DFT results

Calculations on solid Dy(C11H24N3)(C5H5)2 (C11H24N3 has SMILES CC(C)[N-]C(=NC(C)(C)C)NC(C)C) (molecular crystal, orthorhombic, Pbca, Z = 8) with rev-vdW-DF2 yield a mean distance between bonded dysprosium and nitrogen atoms of 2.301 Å, a mean distance between bonded dysprosium and carbon atoms of 2.671 Å, a shortest non-bonded C...H distance between molecules of 2.67 Å, a closest intermolecular H···H contact of 2.15 Å and a closest intermolecular C···C contact of 3.49 Å.